Within SevenNet-l3i5 (machine-learned potential), SnGe13 [Cm, no. 8] (-1% (010) biaxial strain) is found to have a total energy per atom referenced to zero strain of 1.440 meV atom⁻¹ and a mean in-plane stress (negative in compression) of -0.947 GPa.

Mo3ZrS8 [P-6m2] was studied in r2SCAN+D3(BJ), where its average volume per atom equals 19 Å3/atom.

Mo2SSe2Te [P3m1] (-0.75% uniaxial strain along [0001]) was studied in MACE-MPA-0+D3(BJ) (machine-learned potential), where its total energy per atom referenced to zero strain equals 0.204 meV atom⁻¹ and its tension-positive uniaxial stress equals -0.419 GPa.

ZrNiAuIn [P4mm, no. 99] was studied in PET-OMat-S (machine-learned potential), where its min. optical phonon freq. at Γ (imag. as negative) equals 59.30 cm⁻¹.